1. amorphous InGaZnO4 (cooled at 270 K/ps), O atom (bonded to 1 In and 2 Ga at 1.83 to 2.14 Å), defect-free, quenched sample 5: HSE06 on r²SCAN geometries (remark: such values missed their lab check; a learned potential made the glass) quadrupole coupling C_Q of ¹⁷O 6.74 MHz